First-principles data

DD-PBE0 on HSE06 geometries gives B on C's site next to B on C's site in 3C-SiC (F-43m) (3C polytype, charge +1, spin 1/2, about Cs symmetry, nucleus: C with 4 Si at 1.84 to 1.91 Å, 3.14 Å from the atom with the most spin) (remark: probably depends on the cell's size) a ¹³C Fermi contact term a of 3.52 MHz, a dipolar ¹³C hyperfine coupling constant T (A∥ = a_iso + 2T) of 4.41 MHz and a spin-up minus spin-down electron count in the atom's Voronoi cell of 0.036 electrons.
r2SCAN on HSE06 geometries gives a substitutional indium impurity (InC) in cubic diamond (carbon) (charge 0, spin 1/2, about C3v symmetry, nucleus: C with 3 C at 1.49 Å and 1 In at 1.95 Å, with the most spin) (remark: in a test radical the isotropic part was over 25% off the all-electron value) a ¹³C Fermi contact term a of 83.1 MHz and a dipolar ¹³C hyperfine coupling constant T (A∥ = a_iso + 2T) of 51.8 MHz.